Calculated properties

amorphous InGaZnO4 of low density (5.53 g/cm³), O atom (neighbours Zn at 1.93 Å (which has 4 O), Zn at 2.01 Å (4 O), In at 2.17 Å (5 O), In at 2.43 Å (5 O)), defect-free, quenched sample 1, 1 eV broadening, energy scale calibrated to ZnO's measured peak; r2SCAN with a full core hole (remark: not checked against measurements; a learned potential made the glass); O K-edge XAS peak cross-section (1st of 2 peaks) 0.78 Mb; absolute height of the 2nd of 2 peaks in the oxygen K-edge absorption spectrum 0.94 Mb